First-principles data

Compound, Case, Functional, Remark, Result
SiO2 layer on the (110) surface of silicon, Si atom (bonded to 4 Si at 2.37 to 2.54 Å; 1.4 Å from the defect's centre; 0.3 Å into the Si from the interface) at an O vacancy (charge 0; 0.9 Å into the amorphous SiO2 from the interface) in a stack, HSE06 ΔSCF, atoms' shifts narrowly missed their lab check; one small model of the interface; the frozen core made Si's shifts 12% too large in test molecules, Si 2p core-level shift relative to the same atom in the defect-free structure -0.60 eV
SiO2/4H-SiC(11-20) interface, Si atom (bonded to 3 O at 1.66 to 1.70 Å and 1 Si at 2.39 Å; 1.5 Å from the defect's centre; 1.9 Å into the amorphous SiO2 from the interface) at an O vacancy (charge 0; 3.1 Å into the amorphous SiO2 from the interface) in a stack, PBEsol ΔSCF on HSE06 geometries, atoms' shifts narrowly missed their lab check; one small model of the interface; the frozen core made Si's shifts 12% too large in test molecules; includes this model's interface dipole, "Si 2p XPS peak shift toward higher binding energy relative to the mean line inside defect-free 4H-SiC 1.33 eV; Si 2p core-level shift in the initial-state approximation, relative to the average for atoms inside the 4H-SiC in the absence of the defect 0.60 eV; Si 2p final-state shift with respect to the mean line in the interior of pristine 4H-SiC 0.73 eV"